DFT results

SiC (R3m), (10-14) surface by r²SCAN (remark: may be polar) => specific surface energy 3.29 J/m2 [measured: SiC (hexagonal, P63mc): mean surface energy 3 J/m²]
(120) monoclinic CdZn2Sn3N6 surface (Pc) by r2SCAN+rVV10 (remark: may be polar) => specific surface energy 1.73 J/m2